Calculated properties

Calculations on PbSnO3 (R-3) with DFT-PBEsol yield a shear modulus (Hill average) of 23.60 GPa, a Young's modulus (Hill average) of 59.12 GPa, an elastic constant C11 of 154.5 GPa, an elastic constant C12 of 64.92 GPa and an elastic constant C13 of 24.67 GPa.

Calculations on Gd6CoTe2 (P-62m) with MACE-MPA-0 (machine-learned potential) yield a shear modulus (Hill average) of 28.25 GPa, a Young's modulus (Hill average) of 73.12 GPa, an elastic constant C11 of 88.35 GPa, an elastic constant C12 of 39.47 GPa, an elastic constant C13 of 44.37 GPa and an elastic constant C33 of 102.3 GPa.

With SOGGA11, we obtain for ordered In0.75Ga0.25P0.75Sb0.25 (Amm2) a shear modulus (Hill average) of 20.41 GPa, a Young's modulus (Hill average) of 55.00 GPa, a Poisson's ratio (Hill average) of 0.348, a Vickers hardness (empirical estimate) of 3.081 GPa, a longitudinal speed of sound in a polycrystal of 4.245 km/s and a transverse speed of sound in a polycrystal of 2.051 km/s.

Calculations on SnCu2SeS2 (C2/m) with PET-OMat-S (machine-learned potential) (remark: doubtful: it relaxed to a cell whose proportions differ from the given one's by over 8%) yield a shear modulus (Hill average) of 13.97 GPa, a Young's modulus (Hill average) of 30.71 GPa, a Poisson's ratio (Hill average) of 0.099, a longitudinal speed of sound in a polycrystal of 2.515 km/s, a transverse speed of sound in a polycrystal of 1.678 km/s and an elastic Debye temperature of 195.8 K.

With DFT-PBEsol, we obtain for F6Na2Ti (P-31m) a shear modulus (Hill average) of 25.04 GPa, a Young's modulus (Hill average) of 63.62 GPa, an elastic constant C11 of 72.29 GPa, an elastic constant C12 of 26.83 GPa and an elastic constant C13 of 35.19 GPa.

With rigid-ion Morse (force field), we obtain for Mg3MnO4 (Pmmm) a shear modulus (Hill average) of 93.65 GPa, a Young's modulus (Hill average) of 234.2 GPa, a Poisson's ratio (Hill average) of 0.251, a longitudinal speed of sound in a polycrystal of 8.353 km/s, a transverse speed of sound in a polycrystal of 4.819 km/s and an elastic Debye temperature of 742.5 K.

Calculations on IO6PtRb (P312) (at the lattice parameters of KPtO6I) with MACE-MPA-0 (machine-learned potential) yield a shear modulus (Hill average) of 24.22 GPa, a Young's modulus (Hill average) of 63.75 GPa, an elastic constant C11 of 130.8 GPa, an elastic constant C12 of 60.14 GPa, an elastic constant C13 of 34.36 GPa and an elastic constant C33 of 57.75 GPa.

With r2SCAN+D3(BJ), we obtain for Bi2SSe2 (R3m) a shear modulus (Hill average) of 21.04 GPa, a Young's modulus (Hill average) of 52.53 GPa, an elastic constant C11 of 88.33 GPa, an elastic constant C12 of 26.21 GPa and an elastic constant C13 of 19.57 GPa.

With Stillinger-Weber (force field), we obtain for SZn (P42/mnm) a shear modulus (Hill average) of 30.11 GPa, a Young's modulus (Hill average) of 81.40 GPa, an elastic constant C11 of 112.0 GPa, an elastic constant C12 of 77.49 GPa, an elastic constant C13 of 73.49 GPa and an elastic constant C33 of 158.2 GPa. Experiment gives SZn (phase not stated) a shear modulus of 31 GPa (polycrystal, 298 K) and a Young's modulus of 75 GPa (polycrystal, CVD).

Calculations on Pd2Zn3 (P-3m1) with MACE-MPA-0 (machine-learned potential) yield a shear modulus (Hill average) of 20.73 GPa, a Young's modulus (Hill average) of 57.85 GPa, an elastic constant C11 of 127.0 GPa, an elastic constant C12 of 81.59 GPa, an elastic constant C13 of 61.24 GPa and an elastic constant C33 of 170.5 GPa.

With rev-vdW-DF2, we obtain for Al2TeSe (P3m1) a shear modulus (Hill average) of 16.72 GPa, a Young's modulus (Hill average) of 41.53 GPa, an elastic constant C11 of 78.17 GPa, an elastic constant C12 of 21.36 GPa and an elastic constant C13 of 9.97 GPa.

With PET-OMat-S (machine-learned potential), we obtain for In2Pu (Cmmm) (remark: not the ground state) a shear modulus (Hill average) of 24.47 GPa, a Young's modulus (Hill average) of 62.49 GPa, a highest zone-centre vibration of the computed cell of 141.2 cm⁻¹, a Poisson's ratio (Hill average) of 0.277, a longitudinal speed of sound in a polycrystal of 2.782 km/s and a transverse speed of sound in a polycrystal of 1.545 km/s.

Calculations on AlGaHfMgO6 (R3) with DFT-PBEsol yield a shear modulus (Hill average) of 90.03 GPa, a Young's modulus (Hill average) of 232.9 GPa, an elastic constant C11 of 351.7 GPa, an elastic constant C12 of 161.2 GPa and an elastic constant C13 of 104.3 GPa.

Calculations on cubic AgO3Ta with PET-OMat-S (machine-learned potential) yield a shear modulus (Hill average) of 82.91 GPa, a Young's modulus (Hill average) of 218.8 GPa, an elastic constant C11 of 400.1 GPa, an elastic constant C12 of 103.3 GPa, an elastic constant C44 of 54.97 GPa and a Poisson's ratio (Hill average) of 0.320.

Calculations on Ag2MgCl2Br2 (Cmmm) with vdW-DF2 yield a shear modulus (Hill average) of 8.28 GPa, a Young's modulus (Hill average) of 22.53 GPa, a Poisson's ratio (Hill average) of 0.360, a longitudinal speed of sound in a polycrystal of 3.047 km/s and a transverse speed of sound in a polycrystal of 1.423 km/s.

Calculations on C3GeSi10 (R3m) with SevenNet-l3i5 (machine-learned potential) yield a shear modulus (Hill average) of 46.57 GPa, a Young's modulus (Hill average) of 122.4 GPa, an elastic constant C11 of 147.9 GPa, an elastic constant C12 of 65.47 GPa, an elastic constant C13 of 90.47 GPa and an elastic constant C33 of 240.8 GPa.